First-principles data

AlN(10-10), with one NH2 on each top Al and one H on each top N, band of the Al-N stretch of NH2 bonded to Al and Hf (one mode per cell) at the reacting site after the step N-H* + HfCl4 → N-HfCl3* + HCl, 0.9 nm² cell | r2SCAN+rVV10 (remark: noisy force constants; the product may have lower forms) | interatomic force constant along the bond axis, from the Cartesian Hessian 9.6 eV/Å²